Computed values

We ran anisotropic Eliashberg theory in PBEsol on Zr₂Nb₅ (I4/mmm) and found that its T_c obtained by solving the anisotropic Eliashberg equations is 14.9 K.